Simulation summary

Compound  Symmetry  Case  Method  Result  lab value
ordered LiTa0.9375Nb0.0625O3  Cm, monoclinic  -  r²SCANh  average volume per atom 10.1 Å³/atom  -
HgWO4 (mercury tungstate)  C2/c, monoclinic  -  r²SCAN+rVV10  calculated density 9.29 g/cc; formation energy ΔE_cp relative to the most competing phases -34 meV atom⁻¹; atomization energy per atom 5.14 eV per atom  density 9.212 g/cm³ (monoclinic)
Mn2PrGeSi  I4mm, tetragonal  -  DFT (r2SCAN)  average volume per atom 18.6 Å³/atom  -
CuAgAu2  P4/mmm  (101) surface  DFT (LDA)  electron work function 5.13 eV  -